We ran DFT (r2SCAN) on SiGe (F-43m) with Ga on 3.12% of the Si sites (7.3×10²⁰ cm⁻³) (ordered alloy, periodic array of neutral dopants, at the undoped r2SCAN lattice, no spin-orbit coupling) (remark: not checked against measurements) and found that its Fermi level below the valence band edge is 0.287 eV and its Fermi level below the conduction band edge is 1.007 eV.